Computed values

Q: What does r²SCAN with HSE06 band edges give for the vanadium self-interstitial in epsilon-Ag2V4O11 (reservoirs: phases into which the host would decompose) (remark: further charges may be stable)?
A: The formation energy (EF = Eg/2) is -0.95 eV.